With r2SCAN+rVV10, we obtain for CdZnTe$_2$(112) [zincblende (110)] deposited on ZnTe(110) a work of separation per unit interface area of 0.84 J m-2, a closest atomic contact across the interface of 2.62 Å and a potential step due to the interface dipole of -0.01 eV.
With DFT (r2SCAN), we obtain for TaSi$_2$ deposited on Si(111), with segregated La an interfacial energy γ of 1.32 J m-2.
With r2SCAN+rVV10 with HSE06 band edges, we obtain for Ca$_3$Ti$_2$O$_7$(100) contacted by PrCd(100) (remark: this method failed a lab check: a barrier's change between two metals on one substrate; 4f levels left out) an n-type Schottky barrier height of 0.18 eV and a p-type Schottky barrier height of 3.85 eV.
With DFT (r2SCAN), we obtain for LuZr on amorphous ZrO2 (remark: a learned potential made the glass) a separated-electrode WF of 3.183 eV and an unrelaxed W$_{sep}$ of 4.523 J m-2.
With DFT (r2SCAN), we obtain for ScB$_2$ deposited on AlN(000-1) an interfacial energy γ of 1.60 J m-2.
Calculations on the TiAl(101)–BeAl$_2$O$_4$(101) (olivine type) interface with r2SCAN+rVV10 yield an interfacial separation of 1.77 Å.
With r2SCAN+rVV10, we obtain for NbP(103) deposited on BaWO$_4$(001) (remark: this method failed a lab check: work of separation) a work of separation per unit area of 0.60 J m-2.
With r2SCAN+rVV10, we obtain for TiN(001) on Sn-ended Ti2SnC(0001) (211 MAX structure) an interface separation energy of 1.48 J m-2, a work of adhesion W$_{ad}$ (at most 2γ_metal) of 1.48 J m-2, a wetting angle θ of 100 ° and an interfacial separation of 2.90 Å.
Calculations on Ta on InP(001) with DFT (r2SCAN) yield an interfacial energy γ of -0.63 J m-2.
With r2SCAN with HSE06's opening, we obtain for an a-SiO$_2$/largely crystalline HfO$_2$ stack with a dipole layer of 50% Be/50% Ga oxide (remark: a learned potential made the glass) a calculated slab bandgap of 4.886 eV.
Calculations on I-42d ZnSnAs2(110) on I-42d AgInSe2(110) with r2SCAN+rVV10 with HSE06 band edges (remark: not checked against measurements) yield a valence-band offset (ZnSnAs$_2$ minus AgInSe$_2$) of 0.54 eV and a conduction-band offset (ZnSnAs$_2$ minus AgInSe$_2$) of 0.30 eV.
With r2SCAN+rVV10, we obtain for CuGaSe$_2$(110) deposited on ZnGeAs$_2$(110) a work of separation per unit interface area of 1.38 J m-2, a closest atomic contact across the interface of 2.34 Å and a potential step due to the interface dipole of 0.01 eV.
With r2SCAN+rVV10 with HSE06 band edges, we obtain for FeAs$_2$(101) contacted by LiGa(100) (remark: this method failed a lab check: a barrier's change between two metals on one substrate) an n-type Schottky barrier height of 0.84 eV and a p-type Schottky barrier height of 0.48 eV.
Calculations on C$_{49}$-TiSi$_2$ deposited on Si(111), with segregated B with DFT (r2SCAN) yield an interfacial energy γ of 1.35 J m-2.
With r2SCAN+rVV10, we obtain for SrTe(100) deposited on SiGe(110) a work of separation per unit area of 0.51 J m-2, a minimum distance across the interface d$_{min}$ of 2.67 Å and an interfacial dipole shift of -1.40 eV.
With r2SCAN+rVV10 with HSE06 band edges, we obtain for P21/m Zn3Mo2O9(001) on R-3m NaTmS2(0001) (remark: 4f levels left out) a valence-band offset (Zn$_3$Mo$_2$O$_9$ minus NaTmS$_2$) of -1.51 eV and a conduction-band offset (Zn$_3$Mo$_2$O$_9$ minus NaTmS$_2$) of -0.28 eV.
Calculations on Al segregated at the SiO$_2$/Si(001) interface on the Si site, roughened interface model (1.69·10¹⁴ at./cm²) with DFT (r2SCAN) (remark: a nearly equal site gives another shift; includes band bending; an idealized interface; this method failed its lab check) yield a ΔV$_{dopant}$ (electron energy, SiO$_2$ − Si) of 0.51 eV.
Calculations on the Ir$_3$Ti/amorphous ZrO$_2$ interface with DFT (r2SCAN) (remark: a learned potential made the glass; this method failed a lab check: effective work function on HfO₂) yield a WF_eff of 4.617 eV.
With r2SCAN+rVV10, we obtain for ScB$_{12}$(110) deposited on cubic BN(110) a minimum distance across the interface d$_{min}$ of 1.60 Å and an interfacial dipole shift of 0.99 eV.
Calculations on N in place of Ge at the interface of NiGe(001) on Ge(001) (1.03×10¹⁴ per cm²) with DFT (r2SCAN) (remark: another sort of site lies lower; the contact is strongly strained; an idealized interface; this method failed its lab check) yield an E(Ge site, interior of Ge) − E(main interface site) of 1.88 eV, a ΔE (substituting for Ge in Ge atomic layer 7, with respect to the main interfacial site) of 1.72 eV, an E(Ge site, 3rd atomic layer of Ge) − E(main interface site) of 0.79 eV, an energy for Ge-site substitution in the second atomic layer of Ge with respect to the main interfacial site of 0.30 eV, a relative energy when substituting for Ge in the first Ge atomic layer (main interface site = 0) of 0.00 eV and a relative energy of the interface interstitial (main interface site as zero) of -0.18 eV.
Calculations on Ti$_3$Ir deposited on O-terminated diamond(111) with DFT (r2SCAN) yield an interfacial energy γ of -6.37 J m-2.
Calculations on P63/mmc YCuO2(10-10) on P-1 HfZrO4(001) [baddeleyite (001)] with r2SCAN+rVV10 yield a work of separation per unit area of 1.93 J m-2, a minimum distance across the interface d$_{min}$ of 1.85 Å and an interfacial dipole shift of -1.15 eV.
Calculations on Ti$_5$Ge$_3$ deposited on AlN(10-10) with r2SCAN with HSE06 band edges (remark: this method failed its lab check) yield an n-type Schottky barrier height of 2.60 eV and a p-type Schottky barrier height of 3.01 eV.
Calculations on the In$_{0.0625}$Ga$_{0.9375}$As$_{0.25}$P$_{0.75}$–In$_{0.0625}$Al$_{0.8125}$Ga$_{0.125}$P heterointerface, coherently strained to (001)-oriented GaP with HSE06 + spin-orbit coupling yield a conduction-band offset (In$_{0.0625}$Al$_{0.8125}$Ga$_{0.125}$P minus In$_{0.0625}$Ga$_{0.9375}$As$_{0.25}$P$_{0.75}$) of -0.453 eV, a valence-band offset (In$_{0.0625}$Ga$_{0.9375}$As$_{0.25}$P$_{0.75}$ minus In$_{0.0625}$Al$_{0.8125}$Ga$_{0.125}$P) of 0.682 eV, a calculated bandgap of In$_{0.0625}$Ga$_{0.9375}$As$_{0.25}$P$_{0.75}$ of 1.933 eV and a calculated bandgap of In$_{0.0625}$Al$_{0.8125}$Ga$_{0.125}$P of 2.162 eV.